BaAgIn4 (Cmcm) was studied in DFT (r2SCAN), where its atomic volume equals 27.2 Å^3/atom.
Within r²SCAN, from the Fermi surface, ErYAl (Pnma) is found to have a directionally averaged Drude plasma energy of 2.51 eV.
Within r²SCAN+rVV10, Zn (Fm-3m) is found to have a net magnetization of 0.00 μB/atom.
MgZnSi2As4 (I-4) was studied in hybrid DFT (HSE06), where its E_form equals -0.32 eV atom⁻¹.
Within DFT (r2SCAN), the Zn2SnSiN4(010) surface (Pmn21) is found to have a surface energy γ of 1.21 J m⁻².
Within hybrid DFT (HSE06), NaTbO2 (I41/amd) (remark: 4f levels left out) is found to have a calculated min. direct gap of 5.64 eV.
Within the study of a defect (r²SCAN+rVV10, against HSE06's band edges), an interstitial Li atom in InAsS3 (Cmc21) is found to have a defect formation energy at mid-gap under the most favorable growth conditions of 0.76 eV and an interstitial formation energy at mid-gap (elemental reference) of -1.95 eV.
Sc4Ge3 (I-43d) was studied in DFT (r2SCAN), where its volumetric mass density equals 4.70 g/cm³, its formation energy with respect to competing phases equals -4 meV per atom, its cohesive energy (E_coh) equals 4.89 eV atom⁻¹ and its density of states at the Fermi level equals 0.11 per eV per atom.